Simulation summary

Calculations on an unsupported (001) nanosheet comprising 6 cationic layers of antipolar Pbca-Hf₀.₅Zr₀.₅O₂ (Miller indices referred to a 10.0 × 5.2 × 5.1 Å cell, alternating Hf and Zr planes, under +3% biaxial strain, clean surfaces) with r2SCAN+rVV10 (remark: the same calculation in HSE06 missed its lab check; it may have no barrier to the lower form; only metastable; the k-mesh can miss a band edge) yield an ionisation energy from the bulk band edge (face with the higher vacuum level) of 8.31 eV and an IE from the bulk valence band edge (lower-E_vac face) of 8.15 eV.
Calculations on a free-standing (111) film of 6 cation layers cut from monoclinic (P21/c) HfO2 (bare, doped with 1 Si for Hf per 49 Å² cell, dopants in the second cation layer) with r2SCAN+rVV10 (remark: not checked against measurements; the k-mesh can miss a band edge) yield an ionisation energy at the face closer to the dopants of 6.93 eV, an energy from the valence band maximum to the vacuum level at the far face of 6.96 eV, an electron affinity Eea of the film face nearer the dopant atoms of 2.55 eV, a surface electron affinity on the side of the slab furthest from the dopant atoms of 2.57 eV and a calculated energy band gap (counting any surface states) of 4.38 eV.